DFT results

At the PBE+D3(BJ) level, a sheet of TaPbPCl (P3m1, #156) (1 layer) (remark: doubtful) shows a vacuum work function of 3.79 eV.
According to PBE, a (100) film of MgZn (about 8 Å thick ({11-20} on the underlying hexagonal axes), with Al for the outermost Mg) has a vacuum work function of 4.17 eV.
According to PBEsol, the (001) surface plane of sulphur (S) (Pm3̄m, #221) (15.2 Å film) (remark: doubtful: the cells may differ in a second way, such as a distortion that only some of them made, so their differences needn't come from the stated change) has a vacuum work function of 5.28 eV. In experiments on S (Fddd), the work function is 5.4 eV.
At the LDA level, the orthorhombic tungsten phosphide(100) surface (8.5 Å film) shows a vacuum work function of 5.16 eV.
According to MS2, the (11-20) surface of MnBi (P63/mmc) (4.2 Å film) has a vacuum work function of 4.27 eV.
At the PBE level, the (111) surface of Ag (Fm-3m) (16.4 Å film) shows a vacuum work function of 4.43 eV. Experiment gives the (111) surface of Ag (Fm-3m) a work function of 4.5 eV (single crystal, (111) face, 298 K, UPS secondary electron cutoff).
According to AM05, the CuSn₄(110) surface (Ccce, #68) (5.7 Å film) has a vacuum work function of 4.14 eV.
At the PW91 level, the (111) surface of L12 MnPt3 (Pm-3m) (4.5 Å film) shows a vacuum work function of 5.22 eV.
According to PBE+D4, a sheet of BO₂N (Pmm2, #25) (2 layers) (remark: doubtful) has a vacuum work function of 7.56 eV.
According to HSE06, a sheet of WMoSe2Te2 (Pmn21) (2 layers) (remark: doubtful: the step to a band edge, which was taken from another method's bands, may not hold here) has a vacuum work function of 4.09 eV.
According to r2SCAN, the Cu₂TlTe₂(101) surface (I4/mmm, #139) (3.9 Å film) has a vacuum work function of 5.10 eV.
According to PBE, the In₂AlP₂Sb(100) surface (I4mm, #107) (7.4 Å film) has a vacuum work function of 4.88 eV.
According to PBE, the (100) surface of ZrTiN (Pmn21) (4.8 Å film) has a vacuum work function of 3.37 eV.
At the r2SCAN level, the PdAg₃(100) surface (I4/mmm, #139) (10.3 Å film) shows a vacuum work function of 4.45 eV.
At the PBEsol level, the (100) surface of ZrCuSiP (P4/nmm) (3.6 Å film) shows a vacuum work function of 4.62 eV.
At the LDA level, the (001) surface plane of ferrous metasilicate (FeSiO₃) (C2/c, #15) (7.5 Å film) shows a vacuum work function of 5.30 eV.